DFT results

Ga2B4As3Sb3 (P3m1)
functional: r²SCANh
computed max. energy gap near EF: 0.919 eV
computed HOMO-LUMO gap: 0.919 eV

AlGa₄InP₆ (Pmm2), neutral Al_{Ga} (site 4 of 4), cell size N_atoms = 24
functional: DD-r²SCANH
computed max. energy gap near EF: 2.297 eV
computed HOMO-LUMO gap: 2.297 eV